DFT results

Crystal; Space group; Theory; Remark; Magnetization M [μ_B/atom]
Ga₃In₂N₅; Cmc2₁; r²SCAN; -; 0.00
NbGe₃; P2₁/c; r²SCAN; -; 0.00
TaZrN₃; Pba2; r²SCAN; -; 0.00
MgCu₃Ge₄O₁₂; Pmma; r2SCAN+U; -; 0.00
MoAlO₃; P2₁/m; r2SCAN+U; -; 0.00
Fe₃Ni₂Cs₅O₁₀; I4̄2d; r2SCAN+U; -; 0.00
Ga2TaTe5; P-1; r2SCAN+rVV10; -; 0.00
Ba2CaMnSe4; P4/mmm; r²SCAN; -; 0.00
CuNb₅B₃; I4/mcm; r²SCAN; the magnetic order is undecided; 0.04
SnCoSi₂; P2/c; r²SCAN; -; 0.00
PdLaSb; F4̄3m; r²SCAN; -; 0.00
kappa-aluminum oxide; -; r²SCAN; -; 0.00